Simulation summary

PBEsol gives Fe2Al3 (P-3m1) (remark: not the ground state) an enthalpy of formation of -0.23 eV atom⁻¹.
MACE-MPA-0 (machine-learned potential) predicts that InRhTe2 (No. 166) has an enthalpy of formation of -0.25 eV atom⁻¹.
r²SCAN gives Cs2Au6Se3S (Cm) (on the lattice of Fr2Au6Se3S) a calculated energy band gap of 2.42 eV.
vdW-DF3-opt1 gives Cu2AlBSe4 (No. 82) an enthalpy of formation of -0.36 eV atom⁻¹.
PBEsol predicts that CuAgZnSiSe4 (I-4) (remark: without LO-TO splitting) has a highest Γ-point phonon frequency of 392 1/cm.
PBEsol gives Be3CdZn3S7 (No. 160) a B0 of 80 GPa.
SCAN+rVV10 predicts that Ba2SrCaSe4 (No. 65) has a directional harmonic mean hole mass ⟨1/mh*⟩⁻¹ of 0.474 m₀ and an excess enthalpy over a mechanical mixture of Cmmm Ba3CaSe4 and Cmmm Sr3CaSe4 of 35.33 meV atom⁻¹.
PBEsol predicts that TaAg2Cu3 (No. 99) (at 4 GPa) has a wavenumber of the lowest-lying optical phonon at the Brillouin zone centre (negative if imaginary) of 79.80 1/cm.
r²SCAN gives Cd2GeSe4 (No. 121) (ε_biax = +1.6% in the (001) plane) an atomic volume of 29.0 Å³ per atom.
r²SCAN predicts that Ga4AlAs5 (No. 82) (remark: doubtful) has a static dielectric constant κ of 12.7.
EAM (force field) gives Pt2Ag3Au3 (No. 69) a Debye characteristic temperature from elastic data of 203.1 K.
HISS gives NaO (C2/m) a calculated energy band gap of 5.10 eV.
PBEsol predicts that Ga2AlN3 (No. 119) (ε_biax = -0.75% in the (110) plane) has a wavenumber of the lowest-lying optical phonon at the Brillouin zone centre (negative if imaginary) of 172.6 1/cm, an ε∞ (isotropic average) of 5.403 and a long-wavelength refractive index n∞ averaged over polarisation directions of 2.325.
r2SCAN+SOC predicts that Ca2RhCuGa (No. 44) (at 0.5 GPa) has a N(E) within ~0.2 eV of EF of 0.471 states/eV per atom.
rVV10 predicts that Ga4Te3Se (No. 6) (shear strain of +3% between the [100] and [010] directions) has an E_strained − E_unstrained of 2.157 meV atom⁻¹ and a shear stress σs of 0.763 GPa.
r²SCAN predicts that AuAlF6 (No. 148) (in the unit cell of CuAlF6) (remark: doubtful: a missing or small moment may come from starting with too little spin, or none) has a wavenumber of the lowest-lying optical phonon at the Brillouin zone centre (negative if imaginary) of -298.4 1/cm.